{"formula": "IBr3Cl4", "sg": "Pm", "xc": "PET-OMat-S+D3(BJ) (machine-learned potential)", "formation enthalpy [eV/atom]": -0.5}
{"formula": "W3Ge5As", "sg": "C2", "xc": "DFT (PBEsol)", "average volume per atom [Å3/atom]": 15}
{"formula": "Ti3TaNb2W3Al3", "sg": "Imm2", "xc": "PET-OMat-S+D3(BJ) (machine-learned potential)", "remark": "without LO-TO splitting", "highest Γ-point phonon frequency [cm⁻¹]": 346}
{"formula": "CoTiO3", "sg": "R-3", "xc": "PBEsol+DMFT", "largest paramagnetic-state d-shell local moment at long times [μB]": 2.845, "largest unscreened (instantaneous) d-shell local moment [μB]": 2.875}
{"formula": "ordered W1.5Mo0.5AlC", "sg": "P3m1", "xc": "r²SCAN+SOC", "average volume per atom [Å3/atom]": 13}
{"formula": "NaLiAl2O4", "sg": "R-3m", "case": "2 + 2 superlattice", "xc": "DFT (PBEsol)", "formation enthalpy [eV/atom]": -2.7}
{"formula": "SbNO", "sg": "Cc", "xc": "HSE06 hybrid DFT", "average volume per atom [Å3/atom]": 21}
{"formula": "Mo2Co3Ag", "sg": "P-6m2", "case": "on the lattice of Mo2Co3Ni", "xc": "r2SCAN meta-GGA", "remark": "without LO-TO splitting", "highest Γ-point phonon frequency [cm⁻¹]": 296}
{"formula": "Ga2Si2O7", "sg": "Fd-3m", "xc": "HSE06 hybrid DFT", "average volume per atom [Å3/atom]": 9}
{"formula": "Zn2Ag2Al", "sg": "I4/mmm", "xc": "HSE06 hybrid DFT", "formation enthalpy [eV/atom]": 0.0}
{"formula": "W8Al3C", "sg": "P422", "xc": "MACE-MPA-0 (machine-learned potential)", "Debye temperature from elastic wave velocities [K]": 344.5}
{"formula": "Ba3InO", "sg": "Pm-3m", "xc": "SCAN", "average volume per atom [Å3/atom]": 33}
{"formula": "LaAuS2", "sg": "Pmma", "xc": "MACE-MPA-0 (machine-learned potential)", "average volume per atom [Å3/atom]": 25}
{"formula": "B2 RuGa", "sg": "Pm-3m", "xc": "r²SCAN-L", "density of states within about 0.4 eV of the Fermi energy [states/eV per atom]": 0.865}
{"formula": "Mg2Cd4SeTe5", "sg": "P3m1", "xc": "PET-OMat-S (machine-learned potential)", "elastic stiffness constant C44 [GPa]": 11.03, "polycrystalline Poisson's ratio ν (Hill average)": 0.340, "polycrystalline P-wave velocity [km s⁻¹]": 3.293, "vt (polycrystal) [km s⁻¹]": 1.623, "Debye temperature from elastic wave velocities [K]": 166.5}
{"formula": "Ba4GeP", "sg": "P4/mmm", "case": "shear strain of +1.8% between the [110] and [001] directions", "xc": "HSE06 hybrid DFT", "minimum optical phonon frequency ω_min at the Γ point (imaginary modes negative) [cm⁻¹]": 31.82}
{"formula": "Ti2Al3", "sg": "Fdd2", "xc": "r2SCAN meta-GGA", "formation enthalpy [eV/atom]": -0.4}
{"formula": "BeCdSSe", "sg": "Pmm2", "xc": "PET-OMAD-S (machine-learned potential)", "bulk modulus B0 [GPa]": 68}
{"formula": "TlIn3H4S4", "sg": "P1", "xc": "HSE06+D3(BJ)", "formation enthalpy [eV/atom]": -0.4}
{"formula": "HfNi4", "sg": "I4/m", "xc": "HSE06 hybrid DFT", "density of states within about 0.2 eV of the Fermi energy [states/eV per atom]": 0.660, "shear modulus (VRH average) [GPa]": 48.12, "Hill-averaged Young's modulus [GPa]": 133.0, "elastic stiffness constant C11 [GPa]": 252.5, "elastic stiffness constant C12 [GPa]": 141.3, "elastic stiffness constant C13 [GPa]": 167.3}
{"formula": "Zn4Se3Te", "sg": "R3m", "xc": "Stillinger-Weber (force field)", "average volume per atom [Å3/atom]": 24}
{"formula": "ZnGaAlS2O2", "sg": "C2", "xc": "HISS", "calculated band gap Eg [eV]": 3.1}
{"formula": "Ti3Fe3Ir3InGa2", "sg": "Imm2", "xc": "r2SCAN meta-GGA", "formation enthalpy [eV/atom]": -0.5}
{"formula": "elpasolite Cs2NaYBr6", "sg": "Fm-3m", "xc": "r2SCAN meta-GGA", "crystal density [g/cc]": 3.915, "average nearest-neighbor distance ⟨dNN⟩ [Å]": 3.036, "a-axis lattice constant [Å]": 11.33, "Br-site bond length averaged over the 2 nearest neighbours [Å]": 2.832, "measured": "a = 11.301 Å (elpasolite (cubic K2NaAlF6 type), powder X-ray diffraction); Cs2NaYBr6 (Fm-3m): density 3.9 g/cm³ (Ce-doped)"}